Computed values

When Ti2WCu4Al in P21/m is calculated with PBEsol, the density of states within about 0.4 eV of the Fermi energy is 0.668 states/eV per atom.
When hafnium disilicide in C2/c is calculated with GAM (remark: doubtful: it relaxed to a cell whose proportions differ from the given one's by over 8%), the density of states within about 0.4 eV of the Fermi energy is 0.264 states/eV per atom.